First-principles data

An I atom (bonded to Ti, and to 3 Rh of the surface; one of 3 alike) of intact adsorbed TiI4 on pristine rhodium (111) substrate (surface concentration Γ = 1.01 nm⁻²) was studied in r²SCAN on r²SCAN+rVV10 geometries (remark: partly dissociated, with a bond stretched by over 18%; at best metastable, as a reacted form is lower), where its Bader charge of I (ground state) equals -0.25 e, its Bader charge of I (with the core hole, counting its charge) equals 0.01 e, its adsorbate's gain of Bader electrons with the core hole (which overstates the charge transfer) equals 0.84 and its range of the initial-state I 3d5/2 shifts over the like atoms (highest less lowest) equals 0.25 eV. An I atom (bonded to Ti, and to Si of the surface) of intact adsorbed TiI4 on bare CoSi2(111) slab whose topmost trilayer is Si–Co–Si (surface concentration Γ = 0.91 nm⁻²) was studied in r²SCAN on r²SCAN+rVV10 geometries (remark: partly dissociated, with a bond stretched by over 18%; at best metastable, as a reacted form is lower), where its Bader charge of I (ground state) equals -0.42 e, its Bader charge of I (with the core hole, counting its charge) equals 0.01 e and its adsorbate's gain of Bader electrons with the core hole (which overstates the charge transfer) equals 0.74.